Within DFT-r2SCAN, a hexagonal Co2Rh(21-30) slab (P6_3/mmc, hexagonal) is found to have a specific surface energy of 2.5 J/m².

a tetragonal Ti2CoPd5(110) slab (I4/mmm, tetragonal) was studied in DFT-r2SCAN, where its specific surface energy equals 2.0 J/m².

The (001) surface of Mg3In4Te9 (C2) was studied in r²SCAN+rVV10, where its specific surface energy equals 0.5 J/m².

Within DFT-r2SCAN, a monoclinic K2NaSbCl6(11-3) slab (P2_1/c, monoclinic) is found to have a specific surface energy of 0.2 J/m².

Within r²SCAN+rVV10, a tetragonal Th2GaAs(100) slab (I4_1/amd, tetragonal) is found to have a specific surface energy of 1.1 J/m².

Within r²SCAN+rVV10, the (001) surface of B14Se5 (Cmcm) (remark: may be polar) is found to have a specific surface energy of 0.9 J/m².

The (11-1) surface of CuRh(SO4)2 (C2/m) was studied in DFT-r2SCAN, where its specific surface energy equals 0.4 J/m².

a tetragonal Cr6PdGa4(001) slab (P4/mmm, tetragonal) was studied in DFT-r2SCAN, where its specific surface energy equals 1.2 J/m².

an orthorhombic MoF3(010) slab (Cmcm, orthorhombic) was studied in r²SCAN+U, where its specific surface energy equals 0.8 J/m².

an orthorhombic BaPd5Bi3(113) slab (Cmcm, orthorhombic) was studied in DFT-r2SCAN, where its specific surface energy equals 0.7 J/m².

a tetragonal Ti4Fe16AlSi11(101) slab (I4/mmm, tetragonal) (without spin polarization) was studied in DFT-r2SCAN, where its specific surface energy equals 3.1 J/m².

Within r²SCAN+rVV10, a rhombohedral Ba2Sb2Te3(11-20) slab (R-3m, rhombohedral) is found to have a specific surface energy of 0.4 J/m².

Within DFT-r2SCAN, a monoclinic CoSi(12-1) slab (P2_1/c, monoclinic) (without spin polarization) is found to have a specific surface energy of 2.2 J/m².

Within DFT-r2SCAN, the (20-23) surface plane of hexagonal Li3WO4(OH) (P6_3mc, hexagonal) is found to have a specific surface energy of 0.4 J/m².

Within DFT (LDA), the (112) surface of Ti2RuCu2 (I4/mmm) is found to have a specific surface energy of 2.4 J/m².

Within r²SCAN+rVV10, a tetragonal SrTe(001) slab (P4/nmm, tetragonal) is found to have a specific surface energy of 0.5 J/m².